With RPBE, we obtain for bcc Mo Σ5 (001) twist grain boundary containing Mg (0.99 nm² per solute atom) (remark: only its sign in r2SCAN was checked against measurements) a solute-induced change in the work of separation per solute atom in the Rice-Wang model, solute staying where cleavage leaves it (negative = embrittling) of -1.23 eV. Calculations on NiAl (CsCl prototype), Σ5 (210)[001] symmetric tilt grain boundary, interstitial F (0.73 nm² per solute atom) with r2SCAN (remark: not checked against measurements) yield a solute-induced change in the work of separation per solute atom in the Rice-Wang model, solute staying where cleavage leaves it (negative = embrittling) of -2.72 eV, a segregation-induced change in ideal work of fracture per unit area, solute staying at its as-cleaved site of -0.59 J/m² and a free-surface segregation energy of an interstitial solute in bulk NiAl, solute at its post-cleavage position without relocation (negative if favourable) of -4.75 eV. With RPBE, we obtain for Si-site B at the symmetric tilt grain boundary with (103) boundary plane and [010] tilt axis in C11b MoSi2 (0.99 nm² per solute atom) (remark: not checked against measurements) a change in ideal work of separation per segregant atom, Rice-Wang thermodynamic model, segregant at its most favourable site on either fracture surface (negative if embrittling) of -0.13 eV. Calculations on Zn at the coincidence interface of Ru(0001) with bcc Ta(110) (one solute atom per 0.76 nm², matched at 6:5 surface cells, rotated by 19.5°, Ta strained by 0.2% and -1.8%) with r2SCAN (remark: this method missed its lab check; an idealized interface, with no sites tried inside the Ta; the conductor would break within itself first) yield a Rice-Wang ΔW_sep per solute, solute retained on the cleaved Ta surface (< 0 embrittling) of -0.41 eV and an areal change in interface separation energy caused by the solute, solute left on the Ta surface of -0.09 J/m². With r2SCAN, we obtain for Zn at the fcc Cu Σ13 (320)[001] symmetric tilt boundary (0.69 nm² per solute atom) (remark: only its sign was checked against measurements) a change in ideal work of separation per segregant atom, Rice-Wang thermodynamic model, segregant at its most favourable site on either fracture surface (negative if embrittling) of -0.14 eV and a change in ideal work of separation per area, solute in its most stable free-surface site on either side of -0.03 J/m². With RPBE, we obtain for W at the (10-13)[1-210] symmetric tilt grain boundary in hcp Ru (one solute atom per 0.67 nm²) (remark: only its sign in r2SCAN was checked against measurements) a change in ideal work of separation per segregant atom, Rice-Wang thermodynamic model, segregant at its most favourable site on either fracture surface (negative if embrittling) of 0.02 eV. Calculations on N at the coincidence interface of Rh(111) with Ta-terminated WC-type TaN(0001) (one solute atom per 1.00 nm², matched at 16:13 surface cells, rotated by 13.9°, TaN strained by 1.5% and 1.5%) with PBEsol (remark: the same calculation in r2SCAN missed its lab check; an idealized interface, with no sites tried inside the TaN; the conductor would break within itself first) yield a Δ(2γ_int) per solute atom in the Rice-Wang model, solute on the TaN fracture surface (negative = embrittling) of -2.29 eV. With RPBE, we obtain for S substituting for Ti at the (113) twin boundary in C54 TiSi2 (one solute atom per 0.72 nm², with a the shortest axis and c the longest) (remark: not checked against measurements; the fracture surfaces are metastable) a change in ideal work of separation per segregant atom, Rice-Wang thermodynamic model, segregant at its most favourable site on either fracture surface (negative if embrittling) of -2.61 eV. Calculations on molybdenum atom replacing aluminum at the Σ3 [1-10](111) symmetric tilt grain boundary in RuAl of CsCl type (0.62 nm² per solute atom) with RPBE (remark: not checked against measurements; the fracture surfaces are metastable) yield a change in ideal work of separation per segregant atom, Rice-Wang thermodynamic model, segregant at its most favourable site on either fracture surface (negative if embrittling) of -0.62 eV. Calculations on Ni_Sc at the Σ5 (210)[001] STGB in L1₂ Al3Sc (1.12 nm² per solute atom) with r2SCAN (remark: not checked against measurements) yield a change in ideal work of separation per segregant atom, Rice-Wang thermodynamic model, segregant at its most favourable site on either fracture surface (negative if embrittling) of 0.08 eV, a change in ideal work of separation per area, solute in its most stable free-surface site on either side of 0.01 J/m² and an E(solute at its most stable site on either fracture surface) − E(solute substituted in bulk Al3Sc) of -1.13 eV. With r2SCAN, we obtain for Co at the Σ11 (113)[1-10] symmetric tilt grain boundary in fcc Rh (one solute atom per 0.84 nm²) (remark: only its sign was checked against measurements) a solute-induced change in the work of separation per solute atom in the Rice-Wang model, solute staying where cleavage leaves it (negative = embrittling) of -0.13 eV and a segregation-induced change in ideal work of fracture per unit area, solute staying at its as-cleaved site of -0.02 J/m². Calculations on Si-site Al at the Σ11 symmetric tilt grain boundary with (113) boundary plane and [1-10] tilt axis in fluorite CoSi2 (0.94 nm² per solute atom) with RPBE (remark: not checked against measurements; the fracture surfaces are metastable) yield a change in ideal work of separation per segregant atom, Rice-Wang thermodynamic model, segregant at its most favourable site on either fracture surface (negative if embrittling) of 0.24 eV. With RPBE, we obtain for Ga-doped Σ7 (321)[-111] symmetric tilt grain boundary in fcc Al (1.19 nm² per solute atom) (remark: only its sign in r2SCAN was checked against measurements) a change in ideal work of separation per segregant atom, Rice-Wang thermodynamic model, segregant at its most favourable site on either fracture surface (negative if embrittling) of -0.34 eV. With RPBE, we obtain for interstitial B at the Σ11 (113)[1-10] symmetric tilt grain boundary in fluorite NiSi2 (one solute atom per 0.72 nm²) (remark: not checked against measurements) a change in ideal work of separation per segregant atom, Rice-Wang thermodynamic model, segregant at its most favourable site on either fracture surface (negative if embrittling) of 0.09 eV.